With r²SCAN, we obtain for Ba$_{2}$CuGe$_{2}$O$_{7}$ (P$\bar{4}$2$_{1}$m) a volume per atom of 16.4 Å³ per atom.
With r²SCAN, we obtain for a (100) slab of Sc$_{2}$NiCuGa$_{4}$ (Amm2) (terminated by a half-occupied layer of ScCu over Ga) an E$_{surf}$ of 1.79 J/m^2.
Calculations on a (111) slab of Y$_{6}$In$_{2}$O (Fm$\bar{3}$m) (terminated by Y$_{3}$In over Y$_{3}$In) with r²SCAN yield an E$_{vac}$ − E$_{F}$ of 3.41 eV.
With CCSD(T) embedded in RPA+, we obtain for migration of the $\mathrm{B_{Ga}}$–$\mathrm{V_{Ga}}$ pair in zinc-blende GaAs (3- charge state) (remark: this method missed its lab check) an E$_{mig}$ for diffusion in three dimensions of 3.00 eV.
With r²SCAN+rVV10 with HSE06 band edges, we obtain for a zinc-site vacancy in Zn$_{5}$Te$_{4}$S (Imm2) (site 2a at 0 0 0) (remark: further charges may be stable) a number of unpaired electrons (q = -1) of 1 and a number of unpaired electrons (q = -2) of 0.00.
Calculations on the (110) surface of AgPdAuF6 (P42nm) (ending in F over 2 F) with r²SCAN yield a direction-averaged surface stress (tensile positive) of 1.0 N/m.
With HSE, we obtain for the fluorine–hafnium complex ($\mathrm{F_{i}}$–$\mathrm{Hf_{Si}}$) in quartz (SiO$_{2}$) (P3$_{2}$21) (remark: Hf_Si–F_i can rearrange into a lower defect; shallow levels aren't counted) a lowest stable net charge of -1 e.
Calculations on a (001) slab of ZrNiSi (Pnma) (terminated by Zr over Si) with r²SCAN yield a displacement of surface zirconium atoms away from the middle of the slab of -0.12 Å.
With HSE, we obtain for Co on Zn's site in AgZnVO4 (I-4) a transition level ε(0/+) measured from the VBM of 0.74 eV, a transition level ε(0/+) measured down from the CBM of 3.03 eV, a transition level ε(−/0) measured from the VBM of 3.74 eV and a transition level ε(−/0) measured down from the CBM of 0.03 eV.
Calculations on an yttrium-site vacancy in SrY$_{2}$O$_{4}$ (Cmcm) with r²SCAN with HSE06 band edges yield a transition level ε(2+/3+) measured from the VBM of 0.37 eV, a transition level ε(2+/3+) measured down from the CBM of 4.33 eV, a transition level ε(0/2+) measured from the VBM of 0.93 eV, a transition level ε(0/2+) measured down from the CBM of 3.77 eV, a transition level ε(3−/2−) measured from the VBM of 2.01 eV and a transition level ε(3−/2−) measured down from the CBM of 2.69 eV.
With HSE, we obtain for the (110) surface of SrSi2O5 (Cmce) (ending in half a plane of Si2O4 over SrSiO3, SrSiO3 and Si2O4, from the bulk band edges) a conduction band minimum below the vacuum level of 1.51 eV.
Calculations on PaHfSe$_{4}$ (C2/m) with r²SCAN+rVV10 yield a formation energy per atom of -1.51 eV/atom.